[DFT (PBE)] AlInN2 [P3m1]: computed band gap = 0.88 eV; vs lab value: Al0.5In0.5N (alloy, wurtzite, P63mc): optical gap 2.56 eV (film, sputtered on sapphire, degenerate n-type 10^20-10^21 cm-3, Burstein-Moss shifted)
[SCAN] Hf2ZrPb3O9 [Amm2] (remark: doubtful: it includes the strain energy of another functional's geometry): formation energy = -2.83 eV atom⁻¹
[DFT (PBE)] AuAl [P21/m]: average volume per atom = 17.6 A^3/atom
[revPBE] WN, (11-20)-oriented slab, about 7 Å thick, with molybdenum in place of the outermost tungsten: electronic DOS in a window of about ±0.2 eV centered on the Fermi energy = 0.531 states/eV per atom
[vdW-DF-C09] Cr2ZnS4 [I4_1/amd]: highest spin moment of any atom = 3.018 μ_B
[r²SCAN+rVV10] WZrS4 [P-6m2], In(Zr), 1-in-4 replacement (remark: doubtful: it includes the strain energy of another functional's geometry): substitution energy E_sub = 4.09 eV
[HSE06 hybrid DFT] Ge3SiO8 [C2/m]: computed largest energy gap near the Fermi level = 4.443 eV, computed E_LUMO − E_HOMO = 4.443 eV
[PET-OMat-S+D3(BJ) (machine-learned potential)] Ga3SeS2 [C2/m], free-standing 2D crystal, 2 monolayers: cleavage energy Ecl = 0.28 J/m2